DFT results

1. BN, Mo migration by the interstitial mechanism, zinc-blende, charge +2: HSE06 (remark: this method missed its lab check) ΔE_m for three-dimensional migration 1.77 eV
2. GeO2, N migration by the interstitial mechanism, rutile, charge -1: HSE06 (remark: this method missed its lab check) ΔE_m for three-dimensional migration 2.31 eV
3. ordered ferroelectric HZO (Pc), He_i migration, neutral: HSE06 migration barrier in the (0 1 0) plane 1.40 eV
4. diamond-cubic silicon, V_Si-mediated N_Si diffusion, -1 charge state, unpaired electrons: 2: RPA+ on r2SCAN's orbitals (remark: r2SCAN's gap at that k-point is only 0.39 eV in one structure, and the RPA is unsure at small gaps; The program warned of lost_moment; this method missed its lab check) ΔE_m for three-dimensional migration 3.10 eV